m-HfO2, F–Nb defect pair (F_i–Nb_Hf), charge +1, spin 1/2, about C1 symmetry, nucleus: F with 2 O at 2.09 to 2.34 Å and 3 Hf at 2.23 to 2.42 Å, part of the defect, 2.09 Å from the atom with the most spin by HSE06 → spin density integrated over the atom's Voronoi cell 0.090 electrons, s-orbital spin population in the atom's PAW sphere 0.004 electrons, atomic p spin population ρ_p (PAW sphere) 0.084 electrons
3C-SiC (space group F-43m), Cu on Si's site, 3C polytype, charge 0, spin 3/2, about Td symmetry, nucleus: Si with 4 C at 1.86 to 1.89 Å, 3.09 Å from the atom with the most spin, mean of 12 alike by HSE06 → spin density integrated over the atom's Voronoi cell 0.011 electrons, s-orbital spin population in the atom's PAW sphere -0.002 electrons, atomic p spin population ρ_p (PAW sphere) -0.002 electrons, atomic d spin population ρ_d (PAW sphere) 0.009 electrons
c-Si, Mn–Au defect pair (Mn_i–Au_Si), charge 0, spin 2, about Cs symmetry, nucleus: Au with 4 Si at 2.33 to 2.47 Å and 1 Mn at 2.54 Å, part of the defect, 2.54 Å from the atom with the most spin by PBEsol on HSE06 geometries (remark: sensitive to the k-mesh) → spin density integrated over the atom's Voronoi cell -0.018 electrons